Computed values

| Compound | Space group | Theory | Remark | Computed band-gap energy [eV] |
|---|---|---|---|---|
| Ag3PO4 | C2/c | GW (G₀W₀@r2SCAN) | - | 2.07 |
| Tl3LaTm2Te6 | C2/m | HSE06 | 4f levels left out | 1.09 |
| BaTi2TeO8 | C2/m | HSE06 | - | 4.94 |
| LaCuAs2 | Fmm2 | r2SCAN | - | 0.00 |